Computed values

We ran HSE06-D3(BJ)//r2SCAN+rVV10 with a CCSD(T) cluster correction on the etch step (*O)3SiH + HCl(g) → (*O)2SiHCl + *OH (HCl breaking the Si-O back bond) on α-cristobalite SiO2(101) with 4.9 Si-H per nm² (1.63 nm² surface cell) (remark: not checked against measurements) and found that its reactant adsorption energy (negative if bound) is -0.25 eV and its product energy relative to the separated reactants is 0.79 eV.
When a vacancy of S in zinc-blende ZnS (F-43m) (in its lowest form at each charge) is calculated with DD-r2SCAN (remark: not checked against measurements), the relaxation volume of the defect with charge +2, electron chemical potential at the VBM is 21.0 Å³, the relaxation volume in charge state +2 with the Fermi level at the conduction band minimum is 40.7 Å³, the linear strain dependence of the formation energy under in-plane biaxial tension on (001), defect charge +2, Fermi level pinned at the valence band edge is -84 meV/% and the dE_f/dε (uniaxial stress ∥ [110], tensile ε > 0, q = +2, EF = E_VBM) is -43 meV/%.
When an O atom (bonded to 1 In, 1 Ga and 2 Zn; 2.90 Å from the defect) at interstitial H (charge +1; as a hydroxyl; nearest metals Zn at 2.3 Å, Ga at 2.5 Å, Zn at 2.5 Å, In at 2.6 Å and Zn at 2.9 Å) in a-In–Ga–Zn–O with cation ratio In:Ga:Zn = 1:1:4 is calculated with DFT-r2SCAN (remark: not checked against measurements; a learned potential made the glass; includes a lasting rearrangement of the glass; without the cell's charged background, about 0.2 eV higher per unit of positive charge; with the core hole its sign may differ), the initial-state O 1s binding energy relative to the average for oxygen in the defect-free film is 0.46 eV and the change in the atom's initial-state O 1s binding energy on introducing the defect is 0.08 eV.
We ran r2SCAN with semicore states on an O atom (bonded to 2 In and 2 Ga at 1.89 to 2.45 Å) in amorphous In-Ga-Zn oxide (In:Ga:Zn = 2:1:1) (defect-free, quenched sample 3) (remark: such values missed their lab check; a learned potential made the glass) and found that its oxygen-17 quadrupolar coupling C_Q is 3.15 MHz.
We ran HSE06-D3(BJ)//r2SCAN+rVV10 on the etch step (*Si)SiF3 + HCl(g) → *SiH + SiClF3(g) (HCl breaking the last Si-Si back bond; once the site has reacted with 2 F2) on (111) surface of silicon with every outermost atom terminated by a single fluorine atom (1.15 nm² surface cell) (remark: r2SCAN+rVV10 missed its lab check on barriers; a lower path may exist; an adsorbed atom starts beneath the surface; other bonds change too) and found that its activation energy Ea with respect to the adsorbed reactant state is 1.75 eV, its transition-state energy minus the sum of the isolated reactant energies is 1.68 eV and its overall Ea (max. rise from any state to a later one, incl. desorption) is 1.75 eV.
We ran r2SCAN+rVV10//rev-vdW-DF2 on adsorbed SiHOH on the Mo–Si-terminated t-MoSi2(110) surface (t = tetragonal) (remark: the same calculation in rev-vdW-DF2 missed its lab check) and found that its ΔE_form with H2O, SiH4 and H2 gases as the energy reference is -1.87 eV.
We ran rev-vdW-DF2 on Mo(NH)(OH) on Mo/N-terminated β-Mo2N(001) and found that its net charge of the adsorbed species by Bader analysis is -0.60 e, its work function change upon adsorption at one adsorbate per 1.08 nm² is -0.42 eV and its highest unscaled harmonic adsorbate frequency ω_max is 3639 cm^-1.
When an O atom (bonded to 2 Si at 1.62 Å with an angle of 125°; 7.5 Å into the amorphous SiO2 from the interface) in a stack of Si(001) with an overlayer of SiO2 (model 4) is calculated with PBEsol ΔSCF on HSE06 geometries (remark: atoms' shifts narrowly missed their lab check; one small model of the interface), the oxygen 1s binding energy minus its average over the interior of the amorphous SiO2 layer is 0.00 eV, the initial-state contribution to the O 1s core-level shift relative to the mean line inside the amorphous SiO2 is -0.07 eV and the final-state screening component of the O 1s XPS shift from the mean line in the bulk-like region of the amorphous SiO2 is 0.07 eV.